Relaxed structures from a DFT study of these cases:
- cleavage on the (10-11) plane of LiNbO3 (R3c); LiNbO3-type structure
- the (10-11) surface of LiNbO3 (R3c); LiNbO3-type structure

They can include metastable forms, forms that only their symmetry keeps from distorting, and reference structures, such as a clean host or a free molecule. Many lattices were held, and may come from another functional. Learned potentials proposed many of the starting structures, and made any amorphous part.

A slab (8 Li, 8 Nb and 24 O atoms), relaxed in r2SCAN with the first 11 atoms held:
40
Lattice="5.1363 0 0 2.5682 4.8594 0 0 0 30" pbc="T T F"
Li 2.568 0.736 12.87
O 6.707 4.038 13.209
Nb 5.136 2.716 13.792
O 3.486 1.942 14.249
O 4.483 4.523 14.722
Li 2.568 3.845 14.988
O 6.133 2.287 15.327
Nb 2.568 0.965 15.91
O 4.219 0.191 16.367
O 3.222 2.772 16.84
Li 5.136 2.094 17.106
O 4.598 3.332 6.102
Nb 5.345 3.259 7.64
O 1.725 2.169 7.821
O 3.445 0.094 8.333
Li 2.645 4.236 8.849
O 4.1 2.782 8.989
Nb 2.604 1.415 9.488
O 1 0.59 10.001
O 1.932 3.183 10.452
Li 5.123 2.483 10.795
O 3.619 0.94 11.04
Nb 2.567 4.493 11.697
O 4.218 3.701 12.124
O 5.798 1.418 12.578
O 1.575 0.535 17.424
Nb 2.542 4.062 18.053
O 6.062 3.266 18.499
O 4.468 0.976 18.947
Li 2.551 0.334 19.169
O 3.601 3.653 19.556
Nb 5.078 2.274 20.208
O 1.628 1.514 20.632
O 5.839 3.92 21.209
Li 2.588 3.456 21.312
O 4.009 1.869 21.635
Nb 2.4 0.41 22.202
O 3.302 4.684 22.609
Li 4.81 1.018 23.58
O 3.04 0.712 23.834

A slab (8 Li, 8 Nb and 24 O atoms), relaxed in r2SCAN with the first 11 atoms held:
40
Lattice="5.1363 0 0 2.5682 4.8594 0 0 0 30.5" pbc="T T F"
O 4.483 4.523 13.077
Li 2.568 3.845 13.343
O 6.133 2.287 13.682
Nb 2.568 0.965 14.266
O 4.219 0.191 14.722
O 3.222 2.772 15.195
Li 5.136 2.094 15.461
O 1.571 0.536 15.8
Nb 2.568 4.073 16.384
O 6.054 3.299 16.84
O 4.483 1.021 17.313
O 3.089 1.577 6.561
Nb 2.36 1.515 8.111
O 0.85 0.425 8.294
O 6.832 3.213 8.804
Li 5.069 2.501 9.34
O 3.612 1.042 9.456
Nb 2.533 4.532 9.967
O 4.14 3.716 10.481
O 5.774 1.441 10.924
Li 2.575 0.732 11.253
O 6.651 4.057 11.511
Nb 5.135 2.745 12.179
O 3.483 1.955 12.588
Li 2.605 0.315 17.604
O 3.553 3.626 17.91
Nb 5.114 2.317 18.54
O 1.641 1.477 18.94
O 5.758 4.092 19.47
Li 2.55 3.445 19.819
O 4.158 1.842 20.029
Nb 2.405 0.559 20.61
O 3.46 4.627 21.202
O 1.921 2.344 21.409
Li 5.037 1.501 21.814
O 3.504 0.326 22.238
Nb 6.779 3.52 22.867
O 5.342 2.592 23.448
O 2.703 3.677 24.305
Li 4.14 2.74 24.735

A slab (8 Li, 8 Nb and 24 O atoms), relaxed in r2SCAN with the first 11 atoms held:
40
Lattice="5.1363 0 0 2.5682 4.8594 0 0 0 30" pbc="T T F"
Li 2.568 0.736 12.87
O 6.707 4.038 13.209
Nb 5.136 2.716 13.792
O 3.486 1.942 14.249
O 4.483 4.523 14.722
Li 2.568 3.845 14.988
O 6.133 2.287 15.327
Nb 2.568 0.965 15.91
O 4.219 0.191 16.367
O 3.222 2.772 16.84
Li 5.136 2.094 17.106
O 4.612 3.327 6.085
Nb 5.344 3.259 7.634
O 1.72 2.17 7.816
O 3.442 0.094 8.328
Li 2.641 4.235 8.848
O 4.095 2.781 8.978
Nb 2.601 1.414 9.49
O 0.995 0.592 9.996
O 1.932 3.181 10.449
Li 5.127 2.48 10.774
O 3.617 0.94 11.035
Nb 2.569 4.492 11.7
O 4.219 3.701 12.117
O 5.796 1.415 12.573
O 1.582 0.522 17.436
Nb 2.594 4.073 18.068
O 6.062 3.241 18.468
O 4.514 0.984 18.997
Li 2.598 0.34 19.348
O 3.545 3.596 19.558
Nb 5.299 2.312 20.134
O 1.681 1.532 20.713
O 5.77 4.099 20.95
Li 2.681 3.254 21.347
O 4.205 2.068 21.765
Nb 3.517 0.403 22.407
O 2.391 4.332 22.974
O 2.466 0.57 23.851
Li 3.589 4.5 24.268

A slab (8 Li, 8 Nb and 24 O atoms), relaxed in r2SCAN with the first 10 atoms held:
40
Lattice="5.1363 0 0 2.5682 4.8594 0 0 0 31.1" pbc="T T F"
Nb 5.136 2.716 13.792
O 3.486 1.942 14.249
O 4.483 4.523 14.722
Li 2.568 3.845 14.988
O 6.133 2.287 15.327
Nb 2.568 0.965 15.91
O 4.219 0.191 16.367
O 3.222 2.772 16.84
Li 5.136 2.094 17.106
O 1.571 0.536 17.445
O 4.793 2.794 6.403
Li 4.183 1.021 6.677
O 2.526 4.342 7.063
Nb 4.146 3.906 7.613
O 2.645 0.693 7.965
O 4.012 2.734 9.147
Nb 2.518 1.557 9.693
O 0.86 0.642 10.052
O 1.729 3.191 10.427
Li 5.087 2.485 10.749
O 3.471 0.889 11.102
Nb 2.574 4.493 11.612
O 4.144 3.638 12.101
O 5.742 1.37 12.604
Li 2.561 0.698 12.94
O 6.661 4.026 13.136
Nb 2.551 4.064 18.059
O 6.065 3.271 18.509
O 4.473 0.981 18.954
Li 2.553 0.357 19.17
O 3.607 3.659 19.56
Nb 5.093 2.278 20.209
O 1.628 1.501 20.636
O 5.858 3.92 21.234
Li 2.621 3.49 21.335
O 4.006 1.887 21.632
Nb 2.437 0.428 22.216
O 3.335 4.711 22.633
Li 4.851 1.009 23.648
O 3.078 0.727 23.854

A slab (8 Li, 8 Nb and 24 O atoms), relaxed in r2SCAN with the first 11 atoms held:
40
Lattice="5.1363 0 0 2.5682 4.8594 0 0 0 30" pbc="T T F"
Li 2.568 0.736 12.87
O 6.707 4.038 13.209
Nb 5.136 2.716 13.792
O 3.486 1.942 14.249
O 4.483 4.523 14.722
Li 2.568 3.845 14.988
O 6.133 2.287 15.327
Nb 2.568 0.965 15.91
O 4.219 0.191 16.367
O 3.222 2.772 16.84
Li 5.136 2.094 17.106
O 4.718 2.85 6.395
Li 4.151 1.065 6.686
O 2.475 4.386 7.128
Nb 4.106 3.945 7.638
O 2.609 0.736 7.961
O 4.02 2.738 9.153
Nb 2.525 1.562 9.706
O 0.885 0.627 10.071
O 1.741 3.183 10.47
Li 5.097 2.465 10.751
O 3.499 0.883 11.105
Nb 2.581 4.488 11.655
O 4.175 3.646 12.105
O 5.759 1.377 12.601
O 1.574 0.539 17.426
Nb 2.551 4.066 18.052
O 6.069 3.272 18.506
O 4.476 0.984 18.951
Li 2.556 0.356 19.168
O 3.614 3.663 19.553
Nb 5.098 2.281 20.205
O 1.636 1.504 20.63
O 5.866 3.921 21.228
Li 2.627 3.485 21.317
O 4.013 1.888 21.629
Nb 2.442 0.426 22.21
O 3.341 4.703 22.624
Li 4.86 1 23.627
O 3.083 0.723 23.847

A slab (8 Li, 8 Nb and 24 O atoms), relaxed in r2SCAN with the first 11 atoms held:
40
Lattice="5.1363 0 0 2.5682 4.8594 0 0 0 30" pbc="T T F"
Li 2.568 0.736 12.87
O 6.707 4.038 13.209
Nb 5.136 2.716 13.792
O 3.486 1.942 14.249
O 4.483 4.523 14.722
Li 2.568 3.845 14.988
O 6.133 2.287 15.327
Nb 2.568 0.965 15.91
O 4.219 0.191 16.367
O 3.222 2.772 16.84
Li 5.136 2.094 17.106
O 4.181 3.816 6.673
Li 0.42 0.379 7.397
O 1.429 2.053 7.783
Nb 5.318 3.454 7.973
O 3.563 0.296 8.343
O 4.177 2.804 9.275
Nb 2.584 1.52 9.583
O 1.043 0.595 10.056
O 1.821 3.185 10.441
Li 5.135 2.439 10.903
O 3.56 0.928 11.092
Nb 2.556 4.485 11.657
O 4.176 3.68 12.139
O 5.773 1.405 12.579
O 1.584 0.529 17.43
Nb 2.53 4.069 18.041
O 6.067 3.265 18.502
O 4.469 0.98 18.929
Li 2.556 0.326 19.184
O 3.578 3.64 19.567
Nb 5.023 2.29 20.22
O 1.565 1.448 20.697
Li 2.483 3.376 21.248
O 5.807 3.907 21.237
O 4.004 1.778 21.607
Nb 2.223 0.363 22.222
O 3.387 4.195 22.701
Li 3.762 2.512 23.485
O 2.692 1.071 23.785

A slab (8 Li, 8 Nb and 24 O atoms), relaxed in r2SCAN with the first 11 atoms held:
40
Lattice="5.1363 0 0 2.5682 4.8594 0 0 0 30" pbc="T T F"
Li 2.568 0.736 12.87
O 6.707 4.038 13.209
Nb 5.136 2.716 13.792
O 3.486 1.942 14.249
O 4.483 4.523 14.722
Li 2.568 3.845 14.988
O 6.133 2.287 15.327
Nb 2.568 0.965 15.91
O 4.219 0.191 16.367
O 3.222 2.772 16.84
Li 5.136 2.094 17.106
O 4.589 3.323 6.112
Nb 5.346 3.253 7.644
O 1.728 2.164 7.825
O 3.448 0.09 8.336
Li 2.645 4.234 8.848
O 4.102 2.778 8.995
Nb 2.606 1.41 9.488
O 1.001 0.588 10.004
O 1.932 3.18 10.454
Li 5.127 2.48 10.796
O 3.622 0.939 11.042
Nb 2.566 4.49 11.696
O 4.219 3.701 12.128
O 5.799 1.418 12.582
O 1.575 0.521 17.43
Nb 2.604 4.069 18.078
O 6.075 3.307 18.547
O 4.473 1.01 18.894
Li 2.66 0.343 19.109
O 3.592 3.623 19.587
Nb 5.222 2.25 20.146
O 1.751 1.437 20.383
O 5.406 3.799 21.411
O 4.759 1.17 21.693
Nb 1.318 0.065 21.998
Li 6.52 2.956 22.768
O 3.067 3.588 22.908
Li 3.63 1.826 23.042
O 1.964 1.103 23.303

A slab (16 Li, 16 Nb and 48 O atoms), relaxed in r2SCAN with the first 22 atoms held:
80
Lattice="2.5682 -4.8594 0 7.7045 4.8594 0 0 0 30" pbc="T T F"
Li 2.568 0.736 12.87
Li 7.704 0.736 12.87
O 4.139 -0.821 13.209
O 6.707 4.038 13.209
Nb 2.568 -2.143 13.792
Nb 5.136 2.716 13.792
O 3.486 1.942 14.249
O 8.622 1.942 14.249
O 1.915 -0.336 14.722
O 7.051 -0.336 14.722
Li 5.136 -1.015 14.988
Li 7.704 3.845 14.988
O 3.565 -2.572 15.327
O 6.133 2.287 15.327
Nb 2.568 0.965 15.91
Nb 7.704 0.965 15.91
O 4.219 0.191 16.367
O 9.355 0.191 16.367
O 5.79 -2.087 16.84
O 8.358 2.772 16.84
Li 2.568 -2.766 17.106
Li 5.136 2.094 17.106
O 2.032 -1.542 6.091
O 7.168 -1.542 6.091
Nb 2.772 -1.606 7.635
Nb 5.341 3.253 7.635
O 4.291 -2.689 7.818
O 6.859 2.171 7.818
O 3.438 0.091 8.326
O 8.574 0.091 8.326
Li 5.199 -0.624 8.839
Li 7.767 4.235 8.839
O 1.528 -2.083 8.983
O 6.664 -2.083 8.983
Nb 2.602 1.411 9.487
Nb 7.738 1.411 9.487
O 0.996 0.588 9.995
O 6.132 0.588 9.995
O 4.499 -1.679 10.45
O 7.067 3.18 10.45
Li 2.563 -2.382 10.794
Li 5.131 2.478 10.794
O 3.618 0.937 11.035
O 8.754 0.937 11.035
Nb 5.135 -0.369 11.696
Nb 7.704 4.49 11.696
O 1.65 -1.16 12.121
O 6.787 -1.16 12.121
O 3.229 -3.443 12.576
O 5.797 1.416 12.576
O 1.574 0.519 17.426
O 6.71 0.519 17.426
Nb 5.166 -0.793 18.083
Nb 7.735 4.066 18.083
O 3.503 -1.558 18.545
O 6.071 3.301 18.545
O 4.468 1.005 18.893
O 9.605 1.005 18.893
Li 2.653 0.336 19.111
Li 7.789 0.336 19.111
O 1.022 -1.237 19.589
O 6.158 -1.237 19.589
Nb 2.649 -2.616 20.153
Nb 5.217 2.243 20.153
O 4.313 -3.429 20.383
O 6.881 1.431 20.383
O 2.837 -1.069 21.414
O 7.973 -1.069 21.414
O 2.181 -3.698 21.693
O 4.75 1.161 21.693
Nb 1.308 0.051 21.996
Nb 6.445 0.051 21.996
Li 3.942 -1.914 22.789
Li 6.511 2.945 22.789
O 5.63 -1.29 22.901
O 8.198 3.569 22.901
Li 3.62 1.806 23.057
Li 8.756 1.806 23.057
O 1.951 1.089 23.301
O 7.087 1.089 23.301

A slab (16 Li, 16 Nb and 48 O atoms), relaxed in r2SCAN with the first 22 atoms held:
80
Lattice="2.5682 -4.8594 0 7.7045 4.8594 0 0 0 30" pbc="T T F"
Li 5.136 -1.015 12.87
Li 7.704 3.845 12.87
O 3.565 -2.572 13.209
O 6.133 2.287 13.209
Nb 2.568 0.965 13.792
Nb 7.704 0.965 13.792
O 4.219 0.191 14.249
O 9.355 0.191 14.249
O 5.79 -2.087 14.722
O 8.358 2.772 14.722
Li 2.568 -2.766 14.988
Li 5.136 2.094 14.988
O 1.571 0.536 15.327
O 6.707 0.536 15.327
Nb 5.136 -0.786 15.91
Nb 7.704 4.073 15.91
O 3.486 -1.56 16.367
O 6.054 3.299 16.367
O 4.483 1.021 16.84
O 9.619 1.021 16.84
Li 2.568 0.343 17.106
Li 7.704 0.343 17.106
Li 2.651 -2.402 5.783
O 4.829 -2.776 5.931
O 8.614 1.719 6.293
O 2.915 -0.665 6.49
Li 4.849 -1.004 6.6
Nb 2.425 0.894 7.273
O 6.173 0.251 7.591
Nb 7.579 1.48 7.709
O 3.248 -4.238 7.928
O 6.851 3.152 8.354
O 4.582 -1.847 8.468
O 3.79 0.94 8.703
Li 2.766 -2.451 8.769
Li 4.975 2.514 8.839
O 8.652 0.943 9.121
Nb 5.1 -0.434 9.482
Nb 7.684 4.491 9.558
O 1.625 -1.188 9.912
O 6.794 -1.108 10.061
O 5.78 1.458 10.425
O 3.214 -3.472 10.509
Li 7.64 0.682 10.82
Li 2.586 0.769 10.751
O 4.081 -0.8 11.036
O 6.725 4.023 11.103
Nb 2.563 -2.129 11.697
Nb 5.139 2.718 11.672
O 3.479 1.939 12.122
O 8.623 1.951 12.118
O 1.912 -0.336 12.576
O 7.048 -0.338 12.604
O 0.984 -1.23 17.431
O 6.135 -1.21 17.443
Nb 5.103 2.339 18.04
Nb 2.587 -2.55 18.06
O 4.2 -3.373 18.533
O 6.778 1.543 18.49
O 3.254 -0.797 18.918
O 8.329 -0.736 18.994
Li 5.135 -1.478 19.186
Li 7.69 3.472 19.306
O 4.086 1.894 19.524
O 9.258 1.89 19.571
Nb 7.644 0.646 20.106
Nb 2.524 0.416 20.218
O 0.957 -0.349 20.6
O 6.13 -0.27 20.669
Li 4.99 1.441 21.144
O 6.837 2.269 21.105
Li 2.606 -3.512 21.25
O 4.4 -2.791 21.282
O 3.759 -0.012 21.59
O 8.725 0.381 21.726
Nb 5.133 -1.376 22.276
Nb 6.295 3.462 22.466
O 7.036 -1.968 22.584
O 4.588 -1.343 23.889
O 7.21 3.319 23.905

A slab (16 Li, 16 Nb and 48 O atoms), relaxed in r2SCAN with the first 22 atoms held:
80
Lattice="2.5682 -4.8594 0 7.7045 4.8594 0 0 0 30" pbc="T T F"
Li 5.136 -1.015 12.87
Li 7.704 3.845 12.87
O 3.565 -2.572 13.209
O 6.133 2.287 13.209
Nb 2.568 0.965 13.792
Nb 7.704 0.965 13.792
O 4.219 0.191 14.249
O 9.355 0.191 14.249
O 5.79 -2.087 14.722
O 8.358 2.772 14.722
Li 2.568 -2.766 14.988
Li 5.136 2.094 14.988
O 1.571 0.536 15.327
O 6.707 0.536 15.327
Nb 5.136 -0.786 15.91
Nb 7.704 4.073 15.91
O 3.486 -1.56 16.367
O 6.054 3.299 16.367
O 4.483 1.021 16.84
O 9.619 1.021 16.84
Li 2.568 0.343 17.106
Li 7.704 0.343 17.106
Li 2.656 -2.403 5.829
O 4.83 -2.755 5.931
O 8.608 1.725 6.283
O 2.91 -0.646 6.479
Li 4.83 -0.991 6.632
Nb 2.425 0.91 7.273
O 6.174 0.262 7.588
Nb 7.58 1.487 7.707
O 3.249 -4.224 7.922
O 6.853 3.16 8.349
O 4.58 -1.836 8.469
O 3.791 0.946 8.698
Li 2.773 -2.442 8.796
Li 4.977 2.515 8.84
O 8.653 0.949 9.118
Nb 5.102 -0.426 9.49
Nb 7.685 4.498 9.558
O 1.627 -1.181 9.908
O 6.795 -1.103 10.057
O 5.78 1.463 10.422
O 3.214 -3.466 10.507
Li 7.638 0.687 10.819
Li 2.581 0.769 10.76
O 4.083 -0.797 11.037
O 6.728 4.025 11.099
Nb 2.56 -2.125 11.703
Nb 5.137 2.721 11.677
O 3.478 1.94 12.116
O 8.622 1.953 12.114
O 1.909 -0.336 12.569
O 7.05 -0.337 12.597
O 0.997 -1.234 17.438
O 6.131 -1.243 17.401
Nb 2.564 -2.494 18.01
Nb 5.141 2.284 18.106
O 4.2 -3.292 18.496
O 6.811 1.514 18.507
O 8.332 -0.757 18.929
Li 5.113 -1.456 19.026
O 3.191 -0.795 18.988
Li 7.576 3.39 19.376
O 4.085 1.844 19.529
O 1.608 -2.995 19.64
Nb 2.383 0.552 20.192
Nb 7.862 0.629 20.159
O 5.999 -0.345 20.375
O 0.83 -0.225 20.405
O 7.04 2.142 21.132
Li 2.681 -2.24 21.185
O 4.585 -2.684 21.373
O 3.276 -0.383 21.742
O 8.397 -0.252 21.695
Nb 5.237 -0.795 21.954
Nb 5.939 2.789 22.579
Li 3.329 1.289 22.833
O 5.282 0.876 22.855
O 6.489 -1.735 23.014
O 6.943 3.075 23.924
